Calculated properties

Compound & Space group & System & Method & E$_{surf}$ [J/m^2] \\
\hline
rubidium magnesium iron hydride Rb$_2$MgFeH$_6$ & P$\bar{3}$m1 & (11$\bar{2}$0) surface, film 6.0 angstroms in thickness & r²SCAN & 0.33 \\
titanium gallium carbide Ti$_6$GaC & R$\bar{3}$ & (11$\bar{2}$0) surface, film 3.9 angstroms in thickness & PET-OMat-S (machine-learned potential) & 1.81 \\